Relaxed structures from a DFT study of these cases:
- B on Si's site with added H near the interface of SiO2 on Si0.75Ge0.25(001) strained to Si
- B on Si's site near the interface of SiO2 on Si0.75Ge0.25(001) strained to Si

They can include metastable forms and reference structures, such as a clean host or a free molecule. Learned potentials proposed many of the starting structures, and made any amorphous part.

A periodic cell (BGe20H7O69Si112, charge -2), relaxed in r2SCAN:
209
Lattice="10.8886 0 0 0 10.8886 0 0.5327 0.1803 30.2467" pbc="T T T"
O 2.822 8.201 0.135
O 8.331 2.716 0.241
Si 4.41 4.121 0.641
Si 1.662 7.107 0.589
Si 3.941 9.323 0.629
Si 1.288 1.293 0.712
Si 7.254 1.572 0.763
Si 9.443 3.788 0.842
Si 7.463 7.387 0.765
Si 9.152 9.113 0.751
Si 2.817 5.421 1.843
Si 5.588 8.212 1.945
Si 2.832 0.046 1.969
Si 8.333 5.535 1.978
Si 0.108 8.212 1.961
Si 5.691 2.778 2.055
Si 8.297 10.86 2.095
Si 0.05 2.615 2.179
Si 4.223 1.411 3.327
Si 1.51 4.079 3.321
Si 4.211 6.781 3.262
Si 1.479 9.559 3.347
Si 7.008 4.158 3.404
Si 9.718 6.822 3.381
Si 6.861 9.561 3.414
Si 9.618 1.286 3.525
Si 2.887 2.771 4.716
Si 2.88 8.178 4.66
Si 8.314 8.203 4.719
Ge 5.521 0.036 4.796
Si 8.32 2.766 4.79
Ge 0.159 5.429 4.767
Ge 5.545 5.456 4.751
Ge 0.134 10.829 4.845
Ge 6.966 6.849 6.147
Si 4.168 9.506 6.143
Ge 1.529 1.406 6.154
Ge 6.941 1.423 6.193
Si 4.204 4.087 6.169
Si 9.673 4.079 6.179
Ge 1.556 6.844 6.152
Si 9.621 9.495 6.211
Si 8.319 5.442 7.534
Si 5.567 8.203 7.526
Si 11.012 8.161 7.55
Si 2.856 10.881 7.532
Si 0.137 2.748 7.552
Si 5.563 2.773 7.571
Si 2.899 5.457 7.567
Si 8.308 10.914 7.575
Si 4.196 1.385 8.88
Si 9.652 1.426 8.935
Si 1.521 4.078 8.902
Si 6.967 4.1 8.928
Si 4.257 6.84 8.929
Si 9.661 6.796 8.906
Si 1.492 9.529 8.893
Si 6.931 9.539 8.905
Si 8.311 8.183 10.245
Si 2.888 2.743 10.278
Ge 11.027 5.411 10.294
Si 2.874 8.198 10.262
Ge 5.535 10.913 10.28
Ge 10.995 10.886 10.281
Si 8.326 2.802 10.352
Ge 5.631 5.465 10.351
Si 9.671 9.462 11.642
Ge 1.54 1.367 11.684
Ge 6.909 1.413 11.713
Si 4.225 4.074 11.699
Ge 1.504 6.856 11.67
Si 4.165 9.565 11.687
Si 9.661 4.151 11.8
Ge 7.066 6.836 11.791
Si 11.039 2.715 13.049
Si 2.881 5.442 13.041
Si 10.758 7.92 13.022
Si 5.556 8.23 13.001
Si 8.248 10.789 12.964
Si 2.806 10.844 13.146
Si 5.527 2.763 13.162
Si 8.48 5.573 13.317
Si 9.603 1.27 14.244
Si 1.3 9.315 14.209
Si 1.507 4.093 14.408
Si 4.229 6.886 14.361
Si 6.938 9.458 14.43
Si 4.163 1.38 14.521
Si 6.973 4.129 14.462
B 9.117 6.254 15.155
Si 10.867 10.671 15.539
Si 8.363 2.631 15.686
Si 2.719 8.136 15.662
Ge 10.947 5.421 15.781
Ge 5.725 5.719 15.817
Si 8.314 8.035 15.765
Si 3.003 2.949 15.9
H 8.462 5.56 15.92
Ge 5.576 10.87 15.861
O 1.072 0.746 16.304
Si 10.109 3.534 16.971
Si 4.162 4.581 17.046
Si 3.901 9.595 17.04
Si 9.369 9.662 17.033
Si 7.289 1.118 17.106
Si 1.736 6.517 17.075
Si 0.814 1.906 17.402
O 2.319 2.534 17.397
Ge 6.852 7.213 17.482
O 2.96 5.555 17.625
O 8.331 10.829 17.604
H 3.016 10.556 17.753
O 4.973 3.944 18.324
O 6.788 1.974 18.422
H 9.668 3.839 18.354
O 1.073 7.172 18.427
O 9.975 8.953 18.404
Si 5.253 8.552 18.585
O 0.372 1.148 18.776
Si 6.293 3.379 19.053
O 7.508 4.459 19.12
Si 10.592 7.639 19.126
O 9.537 6.395 19.155
Si 7.943 6.029 19.316
O 5.861 9.837 19.456
O 4.646 7.548 19.763
Si 10.916 1.19 20.335
O 5.828 3.085 20.572
O 10.992 8.089 20.643
O 9.318 1.13 20.684
O 0.636 2.558 20.928
O 7.709 6.323 20.935
Si 5.598 10.391 20.946
O 4.611 0.776 21.039
O 0.678 10.736 20.991
O 3.236 2.97 21.223
Si 4.697 2.342 21.435
Si 4.512 7.67 21.365
O 1.554 4.942 21.644
Si 10.897 9.388 21.59
O 7.008 10.872 21.562
Si 8.57 0.223 21.807
Si 1.759 3.32 21.786
O 2.993 7.268 21.767
O 4.901 9.189 21.803
O 9.32 9.678 21.87
O 5.479 6.661 22.179
Si 6.985 6.112 22.361
Si 2.295 6.049 22.558
O 6.975 4.555 22.842
O 5.187 2.54 22.976
O 0.756 9.107 22.994
O 8.723 0.954 23.242
O 1.532 2.803 23.303
O 3.452 5.226 23.343
O 7.666 6.961 23.577
O 1.305 6.641 23.69
Si 6.194 3.504 23.799
H 2.005 3.226 24.026
Si 0.632 8.025 24.175
O 9.984 7.725 24.486
O 7.199 2.561 24.647
Si 8.087 1.209 24.691
O 5.342 4.363 24.883
Si 3.922 5.119 24.872
Si 8.539 7.207 24.912
O 7.186 10.805 25.134
O 4.05 6.581 25.537
O 1.325 8.591 25.508
O 2.757 4.213 25.556
O 9.322 1.449 25.713
O 8.684 5.806 25.734
O 7.922 8.357 25.887
O 5.415 8.853 25.948
H 2.801 10.576 26.043
Si 6.87 9.566 26.139
O 0.755 2.701 26.386
Si 4.532 7.669 26.638
Si 2.117 9.424 26.641
Si 10.146 2.24 26.849
Si 2.032 3.576 26.849
O 9.342 3.612 27.195
Si 8.956 5.192 27.208
O 3.227 8.395 27.269
O 3.111 2.624 27.581
O 5.279 4.167 27.643
O 6.926 10.198 27.638
O 5.398 6.846 27.744
O 1.625 4.795 27.817
O 1.077 9.966 27.757
O 10.179 6.033 27.893
O 5.371 1.459 27.96
O 10.331 1.19 28.074
O 7.597 5.366 28.058
Si 4.567 2.831 28.25
Si 6.013 5.458 28.325
Si 6.158 0.247 28.716
Si 0.57 5.55 28.78
Si 11.019 10.783 28.788
O 9.919 9.766 29.411
O 1.371 6.757 29.495
O 5.107 10.207 29.526
H 7.717 7.333 29.574
O 7.227 0.957 29.688
O 4.432 3.128 29.835
O 10.898 4.478 29.837
O 5.754 5.383 29.926
H 2.351 2.437 29.99
O 0.979 0.379 30.065

A periodic cell (BGe20H7O69Si112, charge -2), relaxed in r2SCAN:
209
Lattice="10.8886 0 0 0 10.8886 0 0.5327 0.1803 30.2467" pbc="T T T"
O 2.813 8.219 0.138
O 8.327 2.728 0.24
Si 1.66 7.125 0.61
Si 3.937 9.332 0.644
Si 1.296 1.308 0.729
Si 4.404 4.128 0.657
Si 7.254 1.586 0.778
Si 7.461 7.404 0.783
Si 9.148 9.124 0.762
Si 9.438 3.794 0.853
Si 2.81 5.431 1.854
Si 2.832 0.055 1.982
Si 8.325 5.541 1.982
Si 0.092 8.224 1.981
Si 5.577 8.224 1.956
Si 5.684 2.789 2.069
Si 8.291 10.865 2.106
Si 0.04 2.619 2.186
Si 4.209 1.429 3.339
Si 1.498 4.085 3.324
Si 4.194 6.802 3.27
Si 7 4.173 3.414
Si 9.689 6.837 3.392
Si 1.469 9.573 3.356
Si 6.848 9.571 3.42
Si 9.6 1.302 3.536
Si 2.867 2.782 4.718
Si 2.86 8.189 4.662
Si 8.285 8.213 4.72
Ge 5.493 0.035 4.797
Si 8.3 2.779 4.792
Ge 0.121 5.421 4.76
Ge 5.521 5.466 4.754
Ge 0.111 10.837 4.851
Ge 1.519 6.848 6.14
Ge 1.508 1.418 6.166
Ge 6.916 1.43 6.188
Si 4.178 4.098 6.171
Si 9.649 4.078 6.195
Ge 6.93 6.867 6.166
Si 4.136 9.516 6.152
Si 9.592 9.501 6.209
Si 8.286 5.446 7.534
Si 5.509 8.211 7.549
Si 10.978 8.165 7.538
Si 2.828 10.883 7.544
Si 10.995 2.749 7.57
Si 5.53 2.775 7.563
Si 2.849 5.458 7.553
Si 8.274 10.912 7.565
Si 4.166 1.396 8.884
Si 9.609 1.418 8.938
Si 1.499 4.081 8.912
Si 6.928 4.105 8.913
Si 9.627 6.811 8.897
Si 4.156 6.854 8.933
Si 1.454 9.526 8.891
Si 6.893 9.552 8.903
Si 8.26 8.179 10.23
Si 2.861 2.743 10.291
Si 8.284 2.802 10.331
Ge 10.987 5.416 10.283
Ge 5.537 5.456 10.296
Si 2.786 8.207 10.309
Ge 5.502 10.923 10.285
Ge 10.955 10.867 10.288
Ge 1.499 1.368 11.686
Ge 6.877 1.443 11.713
Si 4.195 4.078 11.712
Ge 1.423 6.827 11.743
Ge 6.95 6.834 11.71
Si 9.573 9.477 11.652
Si 4.126 9.577 11.688
Si 9.621 4.144 11.762
Si 11.009 2.736 13.041
Si 5.522 8.248 12.993
Si 8.203 10.834 12.983
Si 2.875 5.442 13.074
Si 10.728 8.041 13.087
Si 2.81 10.882 13.15
Si 5.539 2.814 13.177
Si 8.398 5.617 13.175
Si 9.605 1.285 14.256
B 9.4 7.031 14.266
Si 1.351 9.359 14.292
Si 1.575 4.014 14.404
Si 4.25 6.882 14.376
Si 6.856 9.532 14.421
Si 7.036 4.178 14.481
Si 4.17 1.424 14.561
H 10.171 6.351 15.071
Si 8.345 8.167 15.59
Si 10.9 10.725 15.566
Si 8.37 2.633 15.716
Si 2.759 8.119 15.709
Ge 5.785 5.733 15.826
Si 3.041 2.969 15.95
Ge 5.546 10.905 15.896
Ge 0.333 5.203 15.985
O 1.121 0.804 16.3
Si 9.407 9.679 17.002
Si 7.298 1.102 17.137
Si 10.086 3.47 17.076
Si 4.254 4.588 17.085
Si 3.947 9.566 17.089
Si 1.882 6.508 17.188
Ge 7.024 7.192 17.41
Si 0.863 1.907 17.454
O 2.356 2.561 17.45
O 8.343 10.804 17.602
O 3.15 5.623 17.75
H 3.049 10.456 17.878
O 5.068 3.886 18.316
O 9.996 8.891 18.337
O 6.875 1.944 18.488
H 9.695 3.811 18.458
O 1.158 7.18 18.492
Si 5.399 8.531 18.555
O 0.444 1.106 18.806
Si 6.374 3.36 19.087
O 7.577 4.453 19.129
Si 10.647 7.642 19.14
O 9.628 6.369 19.195
Si 8.029 6.017 19.328
O 5.959 9.842 19.421
O 4.837 7.508 19.74
Si 10.975 1.206 20.364
O 5.892 3.108 20.603
O 11.02 8.145 20.642
O 9.374 1.157 20.699
O 0.698 2.59 20.907
O 7.758 6.317 20.935
Si 5.662 10.405 20.907
O 4.673 0.791 20.993
O 0.731 10.768 21.049
O 3.294 2.976 21.226
Si 4.606 7.666 21.333
Si 4.753 2.345 21.443
O 7.057 10.898 21.542
O 1.622 4.962 21.623
Si 10.933 9.418 21.624
O 3.078 7.259 21.695
O 4.953 9.202 21.746
Si 8.611 0.255 21.82
Si 1.818 3.343 21.781
O 9.356 9.709 21.889
O 5.551 6.687 22.201
Si 7.049 6.116 22.377
Si 2.372 6.07 22.532
O 7.013 4.56 22.861
O 5.237 2.53 22.986
O 0.782 9.122 23.023
O 8.742 0.988 23.25
O 1.573 2.826 23.293
O 3.513 5.246 23.335
O 7.749 6.968 23.574
O 1.385 6.673 23.656
Si 6.226 3.509 23.819
H 2.014 3.256 24.033
Si 0.69 8.026 24.195
O 10.055 7.687 24.526
Si 8.115 1.222 24.711
O 7.229 2.575 24.676
O 5.361 4.363 24.892
Si 3.947 5.132 24.878
Si 8.589 7.209 24.935
O 7.216 10.815 25.14
O 2.765 4.24 25.549
O 4.079 6.592 25.544
O 1.392 8.59 25.518
O 9.357 1.453 25.721
O 8.685 5.808 25.756
O 7.973 8.381 25.883
O 5.459 8.847 25.945
H 2.834 10.59 26.075
Si 6.904 9.575 26.151
O 0.775 2.723 26.38
Si 4.57 7.674 26.649
Si 2.158 9.431 26.668
Si 10.176 2.249 26.861
Si 2.05 3.598 26.853
O 9.36 3.613 27.205
Si 8.973 5.192 27.23
O 3.274 8.407 27.288
O 3.132 2.643 27.57
O 6.938 10.208 27.646
O 5.304 4.171 27.653
O 5.435 6.846 27.748
O 1.64 4.808 27.828
O 1.097 9.958 27.769
O 10.198 6.041 27.895
O 5.377 1.462 27.969
O 10.371 1.197 28.078
O 7.62 5.36 28.088
Si 4.582 2.839 28.26
Si 6.034 5.459 28.348
Si 6.163 0.252 28.732
Si 0.581 5.559 28.797
Si 11.044 10.785 28.802
O 9.932 9.781 29.42
O 1.378 6.769 29.509
O 5.111 10.21 29.535
H 7.7 7.349 29.594
O 7.227 0.968 29.702
O 4.432 3.14 29.84
O 10.896 4.488 29.846
O 5.755 5.389 29.942
H 2.348 2.461 30.008
O 1.01 0.381 30.072

A periodic cell (BGe20H7O69Si112, charge -1, net moment 1 μB), relaxed in r2SCAN:
209
Lattice="10.8886 0 0 0 10.8886 0 0.5327 0.1803 30.2467" pbc="T T T"
O 2.831 8.192 0.163
O 8.338 2.706 0.259
Si 4.429 4.112 0.638
Si 1.677 7.094 0.615
Si 3.951 9.314 0.646
Si 1.304 1.276 0.718
Si 7.262 1.56 0.776
Si 7.476 7.375 0.776
Si 9.165 9.104 0.763
Si 9.457 3.772 0.853
Si 2.837 5.407 1.857
Si 2.84 0.033 1.988
Si 8.342 5.521 1.988
Si 0.115 8.197 1.986
Si 5.6 8.199 1.956
Si 5.697 2.766 2.067
Si 8.305 10.846 2.11
Si 0.06 2.594 2.189
Si 4.231 1.399 3.344
Si 1.521 4.06 3.329
Si 4.224 6.769 3.275
Si 7.017 4.145 3.415
Si 9.719 6.801 3.402
Si 1.487 9.547 3.365
Si 6.869 9.545 3.427
Si 9.628 1.271 3.538
Si 2.892 2.755 4.732
Si 2.889 8.164 4.673
Si 8.312 8.184 4.739
Si 8.329 2.751 4.8
Ge 0.165 5.401 4.781
Ge 5.553 5.443 4.764
Ge 5.527 10.906 4.81
Ge 0.14 10.815 4.862
Ge 1.533 1.39 6.175
Ge 6.951 1.405 6.199
Si 9.681 4.05 6.203
Si 4.21 4.074 6.179
Ge 1.56 6.827 6.155
Ge 6.958 6.835 6.175
Si 4.171 9.492 6.162
Si 9.627 9.476 6.22
Si 8.325 5.425 7.545
Si 0.14 2.714 7.591
Si 5.57 2.754 7.572
Si 2.896 5.442 7.573
Si 0.133 8.144 7.556
Si 5.553 8.188 7.562
Si 2.859 10.864 7.553
Si 8.312 10.888 7.582
Si 4.205 1.372 8.887
Si 1.53 4.066 8.916
Si 6.973 4.079 8.926
Si 9.671 6.783 8.911
Si 1.493 9.506 8.913
Si 6.936 9.527 8.922
Si 9.653 1.367 8.972
Si 4.222 6.825 8.962
Si 2.902 2.731 10.283
Si 8.32 2.767 10.349
Ge 5.623 5.442 10.333
Ge 11.025 5.396 10.303
Si 2.84 8.188 10.322
Si 8.312 8.156 10.253
Ge 11.004 10.828 10.339
Ge 5.542 10.905 10.291
Ge 1.549 1.362 11.688
Ge 6.902 1.413 11.731
Si 4.24 4.066 11.697
Ge 1.472 6.813 11.741
Si 9.623 9.424 11.708
Si 4.18 9.559 11.701
Si 9.66 4.11 11.774
Ge 7.047 6.808 11.765
Si 11.059 2.718 13.049
Si 5.587 8.228 13.001
Si 8.238 10.807 13.001
Si 2.927 5.435 13.056
Si 2.853 10.881 13.145
Si 5.555 2.798 13.18
Si 10.805 7.971 13.166
Si 8.507 5.572 13.262
Si 9.647 1.265 14.252
Si 1.405 9.379 14.304
Si 1.549 4.091 14.392
Si 4.291 6.878 14.37
Si 6.946 9.462 14.447
Si 7.04 4.152 14.488
B 9.67 6.813 14.462
Si 4.179 1.411 14.575
Ge 11.029 5.578 15.605
Si 8.448 8.05 15.648
Si 10.914 10.712 15.586
Si 8.398 2.612 15.69
Si 2.831 8.16 15.694
Ge 5.793 5.724 15.841
Si 2.99 2.999 15.935
Ge 5.604 10.885 15.881
O 1.063 0.867 16.329
Si 9.743 4.077 16.925
Si 9.405 9.668 17.022
Si 7.309 1.122 17.129
Si 4.211 4.598 17.069
H 8.619 5.095 17.06
Si 1.79 6.563 17.052
Si 3.993 9.596 17.093
Si 0.7 2.07 17.349
O 2.179 2.739 17.416
Ge 7.027 7.175 17.442
O 3.001 5.589 17.601
O 8.337 10.806 17.587
H 3.074 10.53 17.808
O 5.025 3.968 18.342
O 6.814 1.978 18.439
H 10.042 3.885 18.378
O 1.095 7.178 18.399
O 9.97 8.919 18.379
Si 5.419 8.559 18.579
O 10.993 1.392 18.693
Si 6.322 3.375 19.099
Si 10.63 7.641 19.133
O 7.556 4.425 19.219
O 9.61 6.379 19.233
Si 8.016 5.994 19.359
O 5.964 9.863 19.46
O 4.852 7.513 19.737
Si 10.822 1.316 20.292
O 5.816 3.067 20.592
O 11.055 8.156 20.616
O 9.252 1.253 20.733
O 0.621 10.825 20.828
O 0.626 2.637 20.88
Si 5.618 10.413 20.945
O 4.592 0.771 21.013
O 7.739 6.332 20.954
O 3.221 2.973 21.231
Si 4.595 7.656 21.331
Si 4.675 2.33 21.448
Si 10.897 9.485 21.513
O 1.565 4.989 21.612
O 3.06 7.255 21.649
O 6.985 10.938 21.614
Si 8.552 0.277 21.831
Si 1.745 3.369 21.771
O 4.928 9.188 21.763
O 9.311 9.736 21.771
O 5.523 6.673 22.213
Si 7.025 6.107 22.387
Si 2.317 6.106 22.506
O 6.983 4.544 22.848
O 0.744 9.256 22.932
O 5.171 2.531 22.984
O 8.749 0.928 23.294
O 1.478 2.854 23.28
O 3.432 5.273 23.338
O 1.328 6.781 23.586
O 7.731 6.949 23.586
Si 6.183 3.499 23.802
H 1.943 3.263 24.018
Si 0.657 8.153 24.108
O 10.021 7.828 24.468
Si 8.08 1.209 24.727
O 7.186 2.555 24.65
O 5.322 4.37 24.867
Si 3.904 5.132 24.863
Si 8.603 7.242 24.914
O 7.175 10.809 25.164
O 1.39 8.715 25.42
O 2.739 4.219 25.541
O 4.039 6.583 25.549
O 8.793 5.845 25.734
O 9.301 1.463 25.759
O 7.94 8.363 25.893
O 5.424 8.841 25.967
H 2.855 10.648 26.125
Si 6.876 9.558 26.159
O 0.756 2.697 26.396
Si 4.519 7.67 26.65
Si 2.137 9.475 26.633
Si 2.034 3.579 26.846
Si 10.148 2.254 26.878
O 9.361 3.638 27.221
Si 8.985 5.221 27.217
O 3.209 8.406 27.261
O 3.123 2.634 27.574
O 5.302 4.159 27.643
O 1.052 9.968 27.734
O 6.931 10.181 27.662
O 1.627 4.795 27.819
O 5.364 6.842 27.77
O 5.376 1.449 27.97
O 7.597 5.409 28.015
O 10.187 6.051 27.95
O 10.336 1.208 28.108
Si 4.579 2.829 28.248
Si 6.019 5.461 28.321
Si 6.161 0.239 28.729
Si 0.586 5.542 28.803
Si 11.026 10.785 28.791
O 9.931 9.768 29.43
O 1.394 6.74 29.526
O 5.108 10.205 29.547
H 7.729 7.319 29.586
O 7.228 0.948 29.706
O 4.442 3.126 29.834
O 10.925 4.459 29.859
O 5.787 5.365 29.929
H 2.376 2.429 30.012
O 1.013 0.358 30.062

A periodic cell (BGe20H7O69Si112, charge -1, net moment 1 μB), relaxed in r2SCAN:
209
Lattice="10.8886 0 0 0 10.8886 0 0.5327 0.1803 30.2467" pbc="T T T"
O 8.318 2.719 0.247
O 2.804 8.208 0.153
Si 4.394 4.121 0.642
Si 1.648 7.11 0.6
Si 3.931 9.327 0.632
Si 1.279 1.294 0.715
Si 7.242 1.574 0.766
Si 9.433 3.79 0.839
Si 7.444 7.393 0.765
Si 9.138 9.116 0.752
Si 2.802 5.423 1.85
Si 2.821 0.051 1.974
Si 8.312 5.537 1.972
Si 0.086 8.213 1.973
Si 5.571 8.214 1.951
Si 5.674 2.779 2.059
Si 8.281 10.861 2.101
Si 10.923 2.617 2.18
Si 4.203 1.418 3.335
Si 1.487 4.082 3.325
Si 4.191 6.787 3.267
Si 1.459 9.567 3.349
Si 6.989 4.165 3.404
Si 9.684 6.823 3.387
Si 6.839 9.566 3.417
Si 9.6 1.292 3.528
Si 2.862 2.775 4.722
Si 2.855 8.184 4.663
Si 8.279 8.206 4.727
Ge 5.495 0.036 4.8
Si 8.298 2.772 4.79
Ge 0.124 5.425 4.767
Ge 5.521 5.46 4.753
Ge 0.112 10.834 4.849
Ge 1.517 6.848 6.142
Ge 1.503 1.41 6.164
Ge 6.915 1.429 6.188
Si 4.177 4.095 6.17
Si 9.646 4.078 6.191
Ge 6.922 6.859 6.164
Si 4.135 9.515 6.15
Si 9.592 9.5 6.207
Si 8.286 5.449 7.537
Si 5.512 8.21 7.55
Si 10.982 8.169 7.545
Si 2.827 10.886 7.547
Si 10.998 2.745 7.571
Si 5.533 2.774 7.566
Si 2.851 5.461 7.555
Si 8.277 10.915 7.568
Si 4.17 1.394 8.888
Si 9.616 1.411 8.945
Si 1.501 4.08 8.912
Si 6.929 4.107 8.918
Si 9.633 6.808 8.902
Si 4.162 6.851 8.939
Si 1.453 9.531 8.902
Si 6.895 9.554 8.904
Si 8.266 8.183 10.233
Si 2.868 2.747 10.294
Si 8.29 2.803 10.335
Ge 10.994 5.415 10.286
Ge 5.545 5.461 10.304
Si 2.791 8.208 10.318
Ge 5.509 10.926 10.29
Ge 10.967 10.878 10.304
Ge 1.509 1.378 11.697
Ge 6.878 1.447 11.714
Si 4.199 4.087 11.717
Ge 1.423 6.826 11.743
Ge 6.955 6.839 11.711
Si 9.578 9.487 11.654
Si 4.133 9.581 11.693
Si 9.628 4.147 11.765
Si 5.532 8.255 12.999
Si 8.206 10.846 12.988
Si 11.018 2.743 13.054
Si 2.88 5.454 13.084
Si 10.736 8.042 13.091
Si 5.547 2.82 13.183
Si 8.404 5.622 13.179
Si 2.819 10.889 13.158
Si 9.614 1.289 14.261
B 9.412 7.024 14.275
Si 1.36 9.359 14.294
Si 1.579 4.024 14.422
Si 4.262 6.887 14.384
Si 6.864 9.541 14.427
Si 7.043 4.184 14.488
Si 4.184 1.426 14.568
H 10.171 6.348 15.06
Si 8.351 8.168 15.596
Si 10.912 10.727 15.57
Si 8.382 2.642 15.719
Si 2.772 8.126 15.714
Ge 5.796 5.738 15.833
Ge 5.561 10.912 15.904
Si 3.05 2.97 15.96
Ge 0.355 5.211 16.022
O 1.133 0.812 16.294
Si 9.419 9.68 17.007
Si 7.314 1.111 17.145
Si 10.095 3.474 17.083
Si 4.266 4.591 17.093
Si 3.959 9.576 17.091
Si 1.903 6.522 17.208
Ge 7.032 7.198 17.417
Si 0.87 1.903 17.459
O 2.36 2.564 17.454
O 8.36 10.811 17.598
O 3.172 5.634 17.759
H 3.057 10.47 17.87
O 5.085 3.884 18.312
O 10.008 8.892 18.336
O 6.892 1.948 18.492
H 9.698 3.808 18.464
O 1.175 7.194 18.505
Si 5.406 8.54 18.562
O 0.441 1.094 18.799
Si 6.388 3.363 19.094
O 7.589 4.459 19.122
O 9.64 6.375 19.193
Si 10.659 7.649 19.15
Si 8.043 6.019 19.334
O 5.966 9.852 19.418
O 4.842 7.515 19.739
Si 10.978 1.21 20.362
O 5.901 3.113 20.605
O 9.378 1.168 20.698
O 11.023 8.153 20.65
O 0.706 2.601 20.879
O 7.764 6.318 20.934
Si 5.664 10.416 20.906
O 4.673 0.8 20.984
O 0.733 10.775 21.053
O 3.299 2.989 21.214
Si 4.61 7.674 21.334
Si 4.754 2.353 21.44
O 7.058 10.914 21.538
O 1.624 4.974 21.609
Si 10.932 9.428 21.631
O 3.081 7.269 21.693
O 4.959 9.21 21.743
Si 8.611 0.266 21.818
Si 1.82 3.354 21.764
O 9.354 9.718 21.886
O 5.555 6.693 22.199
Si 7.051 6.117 22.377
Si 2.371 6.078 22.524
O 7.011 4.564 22.863
O 5.232 2.535 22.984
O 0.772 9.131 23.033
O 8.741 0.996 23.25
O 1.564 2.833 23.272
O 3.51 5.251 23.329
O 1.385 6.679 23.649
O 7.755 6.969 23.571
Si 6.222 3.512 23.819
H 2.014 3.255 24.012
Si 0.689 8.027 24.198
O 10.059 7.68 24.542
Si 8.105 1.221 24.708
O 7.22 2.575 24.678
O 5.356 4.367 24.892
Si 3.94 5.131 24.871
Si 8.588 7.206 24.934
O 7.207 10.811 25.132
O 2.759 4.231 25.538
O 4.062 6.587 25.55
O 1.395 8.589 25.521
O 9.342 1.444 25.728
O 8.673 5.802 25.757
O 7.967 8.376 25.882
O 5.451 8.841 25.939
Si 6.897 9.569 26.138
H 2.826 10.598 26.091
O 0.764 2.714 26.377
Si 4.562 7.671 26.646
Si 2.155 9.43 26.671
Si 2.04 3.591 26.838
Si 10.165 2.242 26.859
O 9.354 3.607 27.213
Si 8.961 5.185 27.227
O 3.273 8.409 27.297
O 3.119 2.637 27.566
O 6.93 10.201 27.638
O 5.293 4.165 27.653
O 5.428 6.844 27.748
O 1.632 4.803 27.817
O 1.091 9.947 27.78
O 10.183 6.036 27.9
O 5.365 1.456 27.969
O 10.363 1.192 28.083
O 7.611 5.351 28.094
Si 4.568 2.834 28.251
Si 6.025 5.454 28.339
Si 6.155 0.244 28.717
Si 0.574 5.55 28.782
Si 11.029 10.775 28.797
O 9.914 9.769 29.416
O 1.367 6.758 29.506
O 5.106 10.202 29.531
H 7.691 7.346 29.575
O 7.219 0.953 29.696
O 4.416 3.131 29.836
O 10.899 4.478 29.842
O 5.744 5.385 29.939
H 2.333 2.434 29.985
O 0.977 0.36 30.089
